DFT results

gaseous SiMeF3, name: trifluoro(methyl)silane
functional: r2SCAN-D4//ωB97X-D3(BJ)
remark: not checked against measurements
vertical ionization energy: 12.64 eV
IP_ad: 11.42 eV